DFT-r2SCAN gives Zn2Cu15Ba2 (#166) a bandwidth of hyperbolic dispersion of 0.00 eV and a ⟨ε2^inter⟩ (800–2500 nm) of 60.

DFT-r2SCAN predicts that Al2PtPdLa2 (#26) has a bandwidth of hyperbolic dispersion of 0.00 eV and a ⟨ε2^inter⟩ (800–2500 nm) of 43.

DFT-r2SCAN gives Cu6CaAs2 (#123) a bandwidth of hyperbolic dispersion of 0.00 eV and a ⟨ε2^inter⟩ (800–2500 nm) of 26.

DFT-r2SCAN gives PtPd2Te2 (#72) a bandwidth of hyperbolic dispersion of 0.00 eV and a ⟨ε2^inter⟩ (800–2500 nm) of 36.